First-principles data

Q: What does r²SCAN give for Zr10Ge6C (#162)?
A: The bulk resistivity times mean free path along the axis where the product is largest is 41.4 ×10⁻¹⁶ Ω m².

Q: What does r2SCAN+rVV10 give for Cs2Ga6Ge3Te14 (#164)?
A: The Ga quadrupolar coupling magnitude is 11.8 MHz and the highest Ga NQR frequency is 5.92 MHz.